DFT results

At the r2SCAN+rVV10 level, the (100) surface of MgAg2GeS4 (space group I-4) (11.3 Å film) shows an electron affinity of 4.64 eV.

According to HSE06, a (010) slab of Ga4BNP4 (space group No. 8) (3.6 Å film) has a mean distance to the nearest neighbour of 1.969 Å, a distance between the film's outermost nuclei of 3.274 Å and a shortest distance between two atoms of 1.423 Å.

According to SevenNet-0 (machine-learned potential), a (100) slab of ordered Rb0.8K0.2F (space group No. 87) (8.8 Å film) has a surface energy of 0.23 J/m².

According to r2SCAN, a (010) slab of GaZnAgSe3 (space group No. 8) (8.0 Å film) has a computed band gap of 1.98 eV.

At the MACE-MPA-0 (machine-learned potential) level, the neutral Si(Mo) defect (site 2 of 4) in Mo4W2C5Si (space group No. 156) (48-atom cell, from the pure elements) shows a formation energy of 2.66 eV.

According to HSE06, a (100) slab of Au3Sc (space group No. 59) (4.8 Å film) (remark: doubtful) has a work function of 4.34 eV.

According to SevenNet-l3i5 (machine-learned potential), Ni2ZrHf3Ge2Si2 (space group No. 8) has a bulk modulus of 159 GPa.

According to PBEsol, K2UO4 (space group I4/mmm) has a computed smallest direct gap of 2.078 eV.